Calculated properties

r2SCAN run on CuGa₃Bi₂Te₂ in P4̄m2 finished: ρ_calc = 6.603 g/cm^3, mean nearest-neighbour (NN) spacing = 2.667 Å, a-axis lattice constant = 4.401 Å, unit-cell edge length c = 12.28 Å, average distance from the Bi site to its 4 nearest neighbors = 2.724 Å
r2SCAN run on Ba2Rh4Ga2AsP in Amm2 finished: ρ_calc = 7.348 g/cm^3, mean nearest-neighbour (NN) spacing = 2.563 Å, a-axis lattice constant = 5.868 Å, cell length b = 5.868 Å, unit-cell edge length c = 12.23 Å, mean bond length at the As site for 4-fold coordination = 2.422 Å
r2SCAN run on Ga₅N₃Sb₂ in R3m finished: ρ_calc = 6.182 g/cm^3, mean nearest-neighbour (NN) spacing = 2.203 Å, a-axis lattice constant = 3.166 Å, unit-cell edge length c = 58.88 Å, average distance from the Sb site to its 4 nearest neighbors = 3.067 Å
HSE06 run on Li2GaAlSe2S2 in C2 finished: ρ_calc = 3.253 g/cm^3, mean nearest-neighbour (NN) spacing = 2.345 Å, a-axis lattice constant = 12.93 Å, cell length b = 5.382 Å, unit-cell edge length c = 5.359 Å, interaxial angle β in the conventional cell = 114.4 deg
r2SCAN run on Mg₃Pt₃Ge in R3̄m finished: ρ_calc = 10.13 g/cm^3, mean nearest-neighbour (NN) spacing = 2.667 Å, a-axis lattice constant = 8.670 Å, unit-cell edge length c = 5.522 Å, average distance from the Pt site to its 12 nearest neighbors = 2.829 Å
r2SCAN run on LiBTiO₄ in I4̄ finished: ρ_calc = 2.860 g/cm^3, mean nearest-neighbour (NN) spacing = 1.605 Å, a-axis lattice constant = 4.583 Å, unit-cell edge length c = 7.166 Å, average distance from the Li site to its 4 nearest neighbors = 2.019 Å
r2SCAN+D3(BJ) run on TaNb₃Se₂ in P4mm finished: ρ_calc = 9.126 g/cm^3, mean nearest-neighbour (NN) spacing = 2.710 Å, mean bond length at the Ta site for 13-fold coordination = 3.008 Å, mean bond length at the Nb site for 13-fold coordination = 2.998 Å
r2SCAN run on CdSc₂Ag in P4/mmm finished: ρ_calc = 6.165 g/cm^3, mean nearest-neighbour (NN) spacing = 2.980 Å, a-axis lattice constant = 3.427 Å, unit-cell edge length c = 7.113 Å, average distance from the Sc site to its 14 nearest neighbors = 3.205 Å
r2SCAN+D3(BJ) run on Zr2SnSe6 in P-3m1 finished: ρ_calc = 5.547 g/cm^3, mean nearest-neighbour (NN) spacing = 2.696 Å, a-axis lattice constant = 3.798 Å, unit-cell edge length c = 18.57 Å, average distance from the Zr site to its 6 nearest neighbors = 2.692 Å
r2SCAN run on Cs₂AgTlCl₄F₂ in I4/mmm finished: ρ_calc = 4.771 g/cm^3, mean nearest-neighbour (NN) spacing = 2.663 Å, a-axis lattice constant = 7.524 Å, unit-cell edge length c = 9.320 Å, mean bond length at the F site for 2-fold coordination = 2.330 Å, mean bond length at the Cl site for 2-fold coordination = 2.660 Å
r2SCAN run on AgHg₂InSeS₃ in Cm finished: ρ_calc = 6.336 g/cm^3, mean nearest-neighbour (NN) spacing = 2.512 Å, a-axis lattice constant = 15.32 Å, cell length b = 4.203 Å, unit-cell edge length c = 7.283 Å, interaxial angle β in the conventional cell = 116.7 deg
HSE06 run on RbAgTe in P6₃/mmc finished: ρ_calc = 5.048 g/cm^3, mean nearest-neighbour (NN) spacing = 3.132 Å, a-axis lattice constant = 4.827 Å, unit-cell edge length c = 10.46 Å, average distance from the Te site to its 3 nearest neighbors = 2.787 Å
r2SCAN run on RhAl in P2₁3 finished: ρ_calc = 7.854 g/cm^3, mean nearest-neighbour (NN) spacing = 2.503 Å, a-axis lattice constant = 4.789 Å, average distance from the Rh site to its 7 nearest neighbors = 2.566 Å [experiment: RhAl (Pm-3m): density = 8.1 g/cm³ (X-ray)]
r2SCAN run on FePTe in P2₁/c finished: ρ_calc = 7.159 g/cm^3, mean nearest-neighbour (NN) spacing = 2.329 Å, a-axis lattice constant = 6.048 Å, cell length b = 5.938 Å, unit-cell edge length c = 6.032 Å, interaxial angle β in the conventional cell = 113.3 deg
r2SCAN run on Sn₂PbZnSeTe₃ in Amm2 finished: ρ_calc = 6.382 g/cm^3, mean nearest-neighbour (NN) spacing = 2.783 Å, a-axis lattice constant = 4.406 Å, cell length b = 11.94 Å, unit-cell edge length c = 9.614 Å, mean bond length at the Pb site for 2-fold coordination = 2.885 Å
r2SCAN run on Sr₄Ir₄AlCdSi₂ in I4mm finished: ρ_calc = 7.538 g/cm^3, mean nearest-neighbour (NN) spacing = 2.684 Å, a-axis lattice constant = 6.099 Å, unit-cell edge length c = 15.57 Å, average distance from the Al site to its 4 nearest neighbors = 2.481 Å
PBEsol run on Sn₄S₃Se in C2/m finished: ρ_calc = 5.557 g/cm^3, mean nearest-neighbour (NN) spacing = 2.882 Å, a-axis lattice constant = 13.58 Å, cell length b = 4.097 Å, unit-cell edge length c = 7.090 Å, interaxial angle β in the conventional cell = 99.95 deg
HSE06 run on CuGaSe2 in R-3m finished: ρ_calc = 5.277 g/cm^3, mean nearest-neighbour (NN) spacing = 2.351 Å, a-axis lattice constant = 3.813 Å, unit-cell edge length c = 21.83 Å, average distance from the Se site to its 4 nearest neighbors = 2.511 Å [experiment: CuGaSe2 (chalcopyrite, I-42d): density = 5.56 g/cm³]
r2SCAN run on Zr₂TiRh in P4/mmm finished: ρ_calc = 7.354 g/cm^3, mean nearest-neighbour (NN) spacing = 2.872 Å, a-axis lattice constant = 3.293 Å, unit-cell edge length c = 6.939 Å, average distance from the Ti site to its 8 nearest neighbors = 2.972 Å
r2SCAN run on VNbN₂ in Pmm2 finished: ρ_calc = 7.334 g/cm^3, mean nearest-neighbour (NN) spacing = 2.129 Å, a-axis lattice constant = 2.767 Å, cell length b = 2.858 Å, unit-cell edge length c = 4.920 Å, average distance from the V site to its 6 nearest neighbors = 2.122 Å
r2SCAN run on HfNi6Al in P-6m2 finished: ρ_calc = 9.772 g/cm^3, mean nearest-neighbour (NN) spacing = 2.494 Å, a-axis lattice constant = 5.150 Å, unit-cell edge length c = 4.125 Å, average distance from the Al site to its 12 nearest neighbors = 2.565 Å
HSE06 run on Pb₂MgN₆C₆O₆ in R3̄ finished: ρ_calc = 4.984 g/cm^3, mean nearest-neighbour (NN) spacing = 1.475 Å, a-axis lattice constant = 6.840 Å, average distance from the Pb site to its 9 nearest neighbors = 2.785 Å
HSE06 run on NaLiSe in P4₂/mmc finished: ρ_calc = 2.680 g/cm^3, mean nearest-neighbour (NN) spacing = 2.798 Å, a-axis lattice constant = 4.572 Å, unit-cell edge length c = 6.456 Å, average distance from the Se site to its 8 nearest neighbors = 2.798 Å
HSE06 run on Cs₂NaAsBr₂Cl₄ in I4/mmm finished: ρ_calc = 3.487 g/cm^3, mean nearest-neighbour (NN) spacing = 2.816 Å, a-axis lattice constant = 7.534 Å, unit-cell edge length c = 11.16 Å, mean bond length at the Br site for 2-fold coordination = 2.791 Å, mean bond length at the Cl site for 2-fold coordination = 2.664 Å
r2SCAN run on LuWN₃ in R3c finished: ρ_calc = 11.02 g/cm^3, mean nearest-neighbour (NN) spacing = 1.954 Å, a-axis lattice constant = 5.464 Å, unit-cell edge length c = 14.01 Å, average distance from the Lu site to its 6 nearest neighbors = 2.338 Å
r2SCAN run on IrCuZnAl in I4̄m2 finished: ρ_calc = 10.97 g/cm^3, mean nearest-neighbour (NN) spacing = 2.617 Å, a-axis lattice constant = 3.861 Å, unit-cell edge length c = 7.071 Å, average distance from the Al site to its 12 nearest neighbors = 2.655 Å
HSE06 run on FrCsRb₂Pt₂H₄ in Amm2 finished: ρ_calc = 5.914 g/cm^3, mean nearest-neighbour (NN) spacing = 2.231 Å, a-axis lattice constant = 6.273 Å, cell length b = 6.314 Å, unit-cell edge length c = 13.06 Å, mean bond length at the Fr site for 5-fold coordination = 3.160 Å
r2SCAN run on InGa₄Al₃N₈ in R3m finished: ρ_calc = 5.292 g/cm^3, mean nearest-neighbour (NN) spacing = 1.926 Å, a-axis lattice constant = 3.186 Å, unit-cell edge length c = 62.84 Å, average distance from the N site to its 4 nearest neighbors = 1.957 Å
r2SCAN run on spinel MgV2O4 in Fd-3m, +2% biaxial strain in the (001) plane (remark: not the ground state) finished: ρ_calc = 4.278 g/cm^3, mean nearest-neighbour (NN) spacing = 1.975 Å, shortest Mg–X distance (X in the first shell) = 1.963 Å, maximum first-shell Mg–neighbour separation r_max = 1.963 Å, perpendicular strain ε⊥ along the (001) normal = -3.928 % [experiment: unstrained MgV2O4 (spinel, Fd-3m): density = 4.246 g/cm³ (X-ray density)]
r2SCAN run on face-centered cubic Ir, +0.8% uniaxial strain along [110] finished: ρ_calc = 22.38 g/cm^3, mean nearest-neighbour (NN) spacing = 2.716 Å, shortest Ir–X distance (X in the first shell) = 2.716 Å, maximum first-shell Ir–neighbour separation r_max = 2.740 Å, average transverse strain = -0.183 % [experiment: unstrained Ir (Fm-3m): density = 22420 kg/m³, or 22.42 g/cm³ (at STP)]
r2SCAN run on YLuB₂ in P1̄ finished: ρ_calc = 6.758 g/cm^3, mean nearest-neighbour (NN) spacing = 2.141 Å, a-axis lattice constant = 4.721 Å, cell length b = 4.727 Å, unit-cell edge length c = 6.554 Å, mean bond length at the Y site for 6-fold coordination = 2.678 Å
r2SCAN run on Ir₂CuZn₄ in Cmmm finished: ρ_calc = 11.62 g/cm^3, mean nearest-neighbour (NN) spacing = 2.525 Å, a-axis lattice constant = 5.978 Å, cell length b = 8.250 Å, unit-cell edge length c = 4.113 Å, average distance from the Cu site to its 12 nearest neighbors = 2.669 Å